| Crystal | Space group | Method | Remark | Energy of mixing from ZrWSn2S8 and ZrWSn2Se8 in the C2/m structure [meV/atom] |
|---|---|---|---|---|
| S2 Se6 Sn2 W1 Zr1 | C2/m, No. 12 | r²SCAN+D3(BJ)-ATM | doubtful: the cell and its end members may not have kept one structure | 5.024 |
| S5 Se3 Sn2 W1 Zr1 | P1, No. 1 | r²SCAN+D3(BJ)-ATM | doubtful: the cell and its end members may not have kept one structure | -7.885 |